hybrid DFT (HSE06) predicts that an adatom of H on free-standing monolayer WS2 (2H) under 2% biaxial tension has a most stable charge with Fermi level in mid gap of 1 e, a highest stable charge of 1 e and a lowest stable charge of 0.00 e. dielectric-dependent range-separated hybrid r2SCAN predicts that coplanar C_S–V_S defect pair in 2D 2H-MoS₂ (free-standing monolayer) (remark: a charge is only barely stable) has a most stable charge with Fermi level in mid gap of 0.00 e, a highest stable charge of 1 e and a lowest stable charge of -2 e. r2SCAN+rVV10 predicts that N substitutional at the Se site of freestanding single-layer 2H-WSe₂ has a most stable charge with Fermi level in mid gap of -1 e. r2SCAN+rVV10 gives Pd on Pt's site beside a vacancy of Se in free-standing monolayer 1T-PtSe2 a most stable charge with Fermi level in mid gap of 0.00 e. hybrid DFT (HSE06) gives Na adatom defect on a suspended 1T-SnS₂ monolayer a most stable charge with Fermi level in mid gap of 1 e, a highest stable charge of 1 e and a lowest stable charge of 0.00 e. r2SCAN+rVV10 gives Ru substitutional at the Mo site of freestanding single-layer 2H-MoSe₂ a most stable charge with Fermi level in mid gap of 0.00 e. r2SCAN+rVV10 predicts that Pt adatom on a freestanding 2H-MoTe₂ monolayer has a most stable charge with Fermi level in mid gap of 0.00 e. hybrid DFT (HSE06) predicts that Se on N's site in free-standing monolayer h-BN has a most stable charge with Fermi level in mid gap of 1 e, a highest stable charge of 1 e and a lowest stable charge of -1 e.